DFT results

1. slab model of the tetragonal ZrO2 (100) surface (P42/nmc, free-standing, 8 cation layers), indexed on a 3.6 × 3.6 × 5.2 Å cell, with 3 NH3 taken up on each face per 37 Å² cell: PBEsol on r²SCAN+rVV10 geometries (remark: not checked against measurements; some molecules are loosely bound and turn easily; sensitive to the arrangement of H) absolute electrostatic potential energy difference between the vacuum regions on either side of the slab 0.02 eV